Calculated properties

r2SCAN run on B in fcc Ir (at the Σ3 (112)[11̄0] STGB), interstitial dopant, areal concentration 2.76×10¹⁸ m⁻² finished: minimum B–Ir separation = 2.09 angstrom, Bader partial charge on the B solute = 0.34 e, expansion normal to the boundary relative to the clean boundary = 0.10 angstrom